[GGA-PBE] Ge2PBr, atomically thin sheet: effective mass of electrons = 0.17 m_0
[rev-vdW-DF2] trigonal B2NAs [P3m1, trigonal], on the lattice of B2NP (remark: doubtful): DOS within ~0.2 eV of E_F = 0.053 states/eV per atom